First-principles data

We ran r2SCAN+rVV10 on the reaction O-[C3H9Si]* + Ru(acac)2(CO)2 → O-Ru(acac)(CO)2* + [C3H9Si]acac (Ru(acac)2(CO)2 = bis(acetylacetonato)dicarbonylruthenium) at a full inhibitor layer of (dimethylamino)trimethylsilane (bound by SiMe3(NMe2) + H* → SiC3H9* + C2H7N; 2.8 per nm²) on amorphous SiO2 with 4.1 OH per nm² (1.45 nm² cell) (remark: not checked against measurements; from a constrained structure, not a true saddle; one patch of a glass that a learned potential made; the slab has a lower form) and found that its E_TS relative to the separated reactants is 3.06 eV and its activation energy E_a referenced to the adsorbed state is 3.87 eV.